Compound; Space group; Case; Functional; Result
In3 Sb1 Te4 Zn1; P1, #1; -; PET-OMat-S+D3(BJ) (machine-learned potential); lowest optical phonon at the zone centre (negative if imaginary) 49.27 cm⁻¹
RbPtO6I; P312; +1.6% biaxial strain in the (11-20) plane; N12-SX; theoretical band gap 3.8 eV